Calculated properties

Cu₄ZnHgGe₂S₂Se₆ in Cm, under biaxial strain of -1.5% in the (001) plane | GAM | energy relative to the unstrained structure: 3.354 meV/atom | average in-plane stress (tensile positive): -1.408 GPa
Ni₂GeSi in P4/nmm, under biaxial strain of +3% in the (001) plane | PET-OMat-S (machine-learned potential) | energy relative to the unstrained structure: 15.09 meV/atom | average in-plane stress (tensile positive): 6.236 GPa
PdAs₂O₆ (palladium(II) metaarsenate) in P3̄1m, under biaxial strain of +1% in the (101̄0) plane | PET-MAD-S 1.6 (machine-learned potential) | energy relative to the unstrained structure: 1.570 meV/atom | average in-plane stress (tensile positive): 2.334 GPa
spinel nickel orthogermanate, under uniaxial strain of -1.5% in the [110] direction | rigid-ion Morse (force field) | energy relative to the unstrained structure: 1.833 meV/atom | applied uniaxial stress (σ > 0 for tension): -3.894 GPa
TiFe₆Ge₄Si₂ in P6/mmm, under uniaxial strain of +3% in the [11̄00] direction | r²SCAN (remark: doubtful: this method may have relaxed the cell to another structure than the given one) | energy relative to the unstrained structure: 7.059 meV/atom | applied uniaxial stress (σ > 0 for tension): 5.554 GPa
Cr₈Co in I4/mmm, under uniaxial strain of +2.4% in the [100] direction | SevenNet-l3i5 (machine-learned potential) | energy relative to the unstrained structure: 2.441 meV/atom | applied uniaxial stress (σ > 0 for tension): 2.746 GPa
Heusler TiCo₂Al in Fm3̄m, under uniaxial strain of +2% in the [001] direction | LDA (remark: doubtful) | energy relative to the unstrained structure: 1.046 meV/atom | applied uniaxial stress (σ > 0 for tension): 0.037 GPa
PbFI, 2D slab, uniaxial strain εyy = -1%, y in-plane and ⊥ shortest lattice vector | SevenNet-0 (machine-learned potential) | energy relative to the unstrained structure: 0.324 meV/atom | 2D uniaxial stress σ (positive in tension): -0.344 N/m
α-arsenic, under biaxial strain of +2.4% in the (0001) plane, other dimensions fixed | r2SCAN+D3(BJ) | energy relative to the unstrained structure: 13.92 meV/atom | average in-plane stress (tensile positive): 4.149 GPa
TaMo₁₅ in Pm3̄m, under biaxial strain of +1.5% in the (001) plane, other dimensions fixed | PBEsol (remark: doubtful) | energy relative to the unstrained structure: 13.68 meV/atom
Ga₄Al₃InAs₆Sb₂ in Cm, under uniaxial strain of -1.2% in the [100] direction | PBEsol | energy relative to the unstrained structure: 1.101 meV/atom | applied uniaxial stress (σ > 0 for tension): -1.130 GPa
Ba₃Sc₄O₉ in R3̄, under biaxial strain of -1% in the (0001) plane | r²SCAN (remark: doubtful: the cell's symmetry or starting geometry may have kept it from a lower structure) | energy relative to the unstrained structure: 3.504 meV/atom
Pb2SiGe2 in Cm, -1% uniaxial strain along [100] | r²SCAN | energy relative to the unstrained structure: 0.844 meV/atom | applied uniaxial stress (σ > 0 for tension): -0.796 GPa
Pb₄Ga₄GeS₁₂ in P4̄2₁c, under biaxial strain of +3.6% in the (001) plane, other dimensions fixed | r²SCAN | energy relative to the unstrained structure: 13.24 meV/atom | average in-plane stress (tensile positive): 2.177 GPa
HfZrZn2Ga4 in I4/mmm, -0.5% biaxial strain in the (110) plane | PET-OMat-S (machine-learned potential) | energy relative to the unstrained structure: 0.553 meV/atom | average in-plane stress (tensile positive): -1.046 GPa
In5AlP5Sb in Pmm2, +2% uniaxial strain along [100], other dimensions held | PBEsol | energy relative to the unstrained structure: 3.573 meV/atom | applied uniaxial stress (σ > 0 for tension): 2.201 GPa